U2Ni2In (P4/mbm), Al substituting for In, 1 in 6 by BEEF-vdW (remark: doubtful: the average over energy may be far from the value at the Fermi level itself, and can even change the other way) -> near-EF spin polarization 61.01 %
Hf4Mn (I4/m, #87) by PET-OMat-S (machine-learned potential) -> ΔEf -0.06 eV atom⁻¹
Hf2NbSb (P4/mmm), Ti substituting for Nb, 1 in 8 by OFR2 -> electronic density of states near the Fermi level (within about 0.4 eV) 0.699 states/eV per atom
In5P4As (R-3m, #166) by HISS -> calculated energy gap 0.00 eV
Al5N4As (Cm, #8), neutral vacant N site (site 1 of 2), 30-atom cell, from the pure elements by DFT (PBEsol) -> ΔEf 4.07 eV
α-Ta(0 0 1) surface, 4.9 Å film by r2SCAN meta-GGA -> electron work function 3.72 eV [experimental value: work function = 4.15 eV (single crystal, (001) face)]
Ba2Ag4Zn3Ga (C222, #21), Pt substitutional on Ag (site 1 of 3), 1 in 12 by r²SCAN+SOC -> electronic density of states near the Fermi level (within about 0.4 eV) 0.471 states/eV per atom
GaAlBAs3(0 1 0) surface (Cm, #8), 7.5 Å film by WC -> E_vac − E_CBM 4.34 eV
Y2Pt3ZnGa4 (P-4m2, #115), neutral vacant Y site, 30-atom cell by r2SCAN meta-GGA -> average displacement of first-nearest-neighbor atoms away from the defect site -0.010 angstrom, maximum change in position of a host atom 0.120 angstrom
Mg8Cd8S4AsTe11 (C2) by DFT (PBEsol) (remark: doubtful: the moment doesn't fit the electron count, so bands are partly filled on this k-mesh) -> maximum local spin moment 0.309 μ_B
Ta3MoS7Se (R3m, #160), neutral native Mo interstitial, 36-atom cell, from the pure elements by OFR2 (remark: doubtful: it includes the strain energy of another functional's geometry) -> ΔEf 1.32 eV
W3SnS4Se4 (Pm), P substituting for S (site 1 of 4), 1 in 8 by r²SCAN+D3(BJ) -> energy of substitution 1.69 eV
CsSc3Cu2Te6 (C2/m, #12), neutral vacant Sc site (6-fold site), 36-atom cell, from the pure elements by SCAN+rVV10 (remark: doubtful: it includes the strain energy of another functional's geometry) -> ΔEf 4.83 eV
La2Pd6Al (P-3m1) by PET-OMat-S (machine-learned potential) -> elastic modulus C44 26.33 GPa, ν_VRH 0.347, longitudinal acoustic velocity (polycrystalline average) 4.071 km s⁻¹, transverse wave speed cT in a polycrystalline solid 1.972 km s⁻¹, Debye temperature ΘD from the average sound velocity 245.7 K
CoPdSi4(11-20) surface (R-3m, #166), 3.9 Å film by optB88-vdW (remark: doubtful: it includes the strain energy of another functional's geometry) -> surface energy 1.31 J/m2
AgHg2AlSe4 (I-42m) by PET-OMat-S (machine-learned potential) -> elastic modulus C44 22.44 GPa, ν_VRH 0.345, longitudinal acoustic velocity (polycrystalline average) 3.251 km s⁻¹, transverse wave speed cT in a polycrystalline solid 1.583 km s⁻¹, Debye temperature ΘD from the average sound velocity 174.4 K